r²SCAN gives Ca₂TaN₃ (space group Cmc2₁) an average Bader charge of Ca of 1.49 e, an average Bader charge of Ta of 2.42 e and an average Bader charge of N of -1.80 e. r²SCAN gives NiPd₃Ge₄ (space group Pm) an average Bader charge of Ni of -0.10 e, an average Bader charge of Pd of -0.38 e and an average Bader charge of Ge of 0.31 e. r2SCAN+rVV10 predicts that TlCd₂InCl₆ (space group C2/c) has an average Bader charge of Tl of 0.76 e, an average Bader charge of Cd of 1.21 e, an average Bader charge of In of 0.80 e and an average Bader charge of Cl of -0.66 e. r²SCAN predicts that TlS₂IO₈ (space group C2/m) has an average Bader charge of Tl of 0.90 e, an average Bader charge of S of 4.00 e, an average Bader charge of I of 1.74 e and an average Bader charge of O of -1.33 e. r²SCAN gives Ba8Ag2Ga (space group C2/m) an average Bader charge of Ba of 0.75 e, an average Bader charge of Ag of -1.87 e and an average Bader charge of Ga of -2.25 e. r²SCAN predicts that CaZn₂As₂ (space group P3̄m1) has an average Bader charge of Ca of 1.45 e, an average Bader charge of Zn of 0.57 e and an average Bader charge of As of -1.29 e. r²SCAN gives Zr₂Au (space group C2/m) an average Bader charge of Zr of 0.73 e and an average Bader charge of Au of -1.46 e. r²SCAN predicts that Cs₅AmO₆ (space group C2/m) has an average Bader charge of Cs of 0.83 e, an average Bader charge of Am of 2.54 e and an average Bader charge of O of -1.11 e. r2SCAN+rVV10 gives BiSnSe (space group R3m) an average Bader charge of Bi of 0.05 e, an average Bader charge of Sn of 0.80 e and an average Bader charge of Se of -0.85 e. r²SCAN predicts that Sc₈FeGa₃ (space group P6₃mc) has an average Bader charge of Sc of 1.29 e, an average Bader charge of Fe of -3.09 e and an average Bader charge of Ga of -2.40 e. r²SCAN gives Sc₃RhSi₃ (space group Pnma) an average Bader charge of Sc of 1.51 e, an average Bader charge of Rh of -1.49 e and an average Bader charge of Si of -1.02 e. r²SCAN predicts that ZrCoRuSi2 (space group I-4m2) has an average Bader charge of Zr of 1.75 e, an average Bader charge of Co of -0.50 e, an average Bader charge of Ru of -1.58 e and an average Bader charge of Si of 0.16 e. r2SCAN+rVV10 predicts that C₂₄H₃₂Br₂N₄O₆ (space group P1̄) has an average Bader charge of C of 0.40 e, an average Bader charge of H of 0.11 e, an average Bader charge of O of -1.24 e, an average Bader charge of N of -1.34 e and an average Bader charge of Br of -0.06 e. r2SCAN+rVV10 predicts that C20H26FNO2 (space group P1) has an average Bader charge of C of 0.19 e, an average Bader charge of H of 0.02 e, an average Bader charge of O of -1.18 e, an average Bader charge of N of -1.23 e and an average Bader charge of F of -0.65 e. r²SCAN gives HoNiSn (space group P6̄2m) an average Bader charge of Ho of 1.49 e, an average Bader charge of Ni of -1.00 e and an average Bader charge of Sn of -0.49 e. r²SCAN gives SrMg₁₀Zn₂ (space group Fmmm) an average Bader charge of Sr of 1.24 e and an average Bader charge of Zn of -2.57 e.